Calculated properties

We ran r2SCAN on Ga on Si's site next to interstitial H in zinc-blende SiGe (F-43m) (an ordered alloy) and found that its metastable transition level ε(−1/−2) measured from the VBM is 0.39 eV.
We ran HSE06 on the (001) surface of Cu₄HfTe₄ (I-42m) (Cu-terminated, with 2 Te beneath, from the bulk band edges) and found that its ionization potential (IP) is 4.5 eV.
We ran r2SCAN with HSE06 band edges on Tb_W in Tb₃WO₆(BO₃) (P6₃) (remark: 4f levels left out) and found that its transition level ε(0/−1) measured from the VBM is 1.57 eV, its transition level ε(0/−1) measured down from the CBM is 3.29 eV, its transition level ε(−2/−3) measured from the VBM is 1.99 eV and its transition level ε(−2/−3) measured down from the CBM is 2.87 eV.
When I_Te in Rb₂Te₃ (Pnma) (4c site (0.24, 0.25, 0.78), most favorable growth conditions for this defect) is calculated with r2SCAN+rVV10 with HSE06 band edges, the charge-state +1 formation energy (EF at the VB maximum) is 0.22 eV and the charge-state -1 formation energy (EF at the VB maximum) is 1.68 eV.
When F_O–V_Sc in C-type Sc₂O₃ is calculated with PBE0, the association energy ((F_O–V_Sc)⁻² formed from F_O⁺¹ + V_Sc⁻³, isolated defects minus complex) is 1.38 eV.
We ran r2SCAN on the (10-12) surface of YZnAl (P6₃/mmc) (ZnAl-terminated, with 2 Y beneath) and found that its Zn surface-atom displacement along the outward normal, referenced to the slab center is -0.46 Å and its Al surface-atom displacement along the outward normal, referenced to the slab center is -0.34 Å.
We ran HSE06 on C_O–Naᵢ in α-quartz SiO₂ (remark: C_O–Na_i(+1) is lower with its parts further apart) and found that its total spin moment for q = +1 is 2 μB.
When a random solid solution of Ca(V₀.₃₇₅Sc₀.₆₂₅)₂O₄ (P2₁/c) is calculated with r2SCAN+U, the mean absolute spin magnetic moment within V atomic spheres is 1.50 μB.
We ran r2SCAN on the (010) surface of W₂C (Pbcn) (W₂C-terminated, with W₂C beneath) and found that its surface energy per unit area is 3.5 J/m2.
When the (130) surface of BaLaAgTe₂S (Cmcm) (Ag-terminated, with S beneath, from the bulk band edges) is calculated with r2SCAN+rVV10, the electron affinity (EA) is 3.3 eV.
When the (210) surface of Bi(TeO₃)I (P2₁/c) (terminated by TeO (out of BiTeO₂), with half a plane of O, Te, half a plane of I, O, half a plane of O, half a plane of I, half a plane of O, BiO (out of BiTeO₂) and Bi beneath) is calculated with r2SCAN+rVV10, the Te surface-atom displacement along the outward normal, referenced to the slab center is -0.22 Å and the O surface-atom displacement along the outward normal, referenced to the slab center is -0.68 Å.
When the (001) surface of Ba₅CrN₅ (C2/m) (Ba-terminated, with N beneath) is calculated with r2SCAN+rVV10, the surface energy per unit area is 0.4 J/m2.
When the (100) surface of Ca₂ScRh₄As₃ (P-4m2) (CaRh₂As₂-terminated, with CaScRh₂As beneath) is calculated with r2SCAN, the workfunction is 3.7 eV.
We ran r2SCAN on the (100) surface of Zr₄ON (I4₁md) (Zr-terminated, with Zr₂ON beneath) and found that its surface energy per unit area is 2.1 J/m2.
We ran HSE06 on the (111) surface of K₂HfF₆ (Fm-3m) (KF₃-terminated, with Hf beneath, from the bulk band edges) and found that its ionization potential (IP) is 9.9 eV.
We ran r2SCAN+rVV10 on the (131) surface of Sr₅YSe₆ (C2/m) (Se-terminated, with Sr₅YSe₄ beneath) and found that its Se surface-atom displacement along the outward normal, referenced to the slab center is -0.01 Å.